Calculated properties

P21/c ZrO2 with 6.25% of the cations replaced by La and 6.25% by V, stress-free, one quasi-random Zr28La2V2O64 cell
functional: DFT (LDA)
remark: not checked against measurements
direction-averaged optical permittivity: 5.51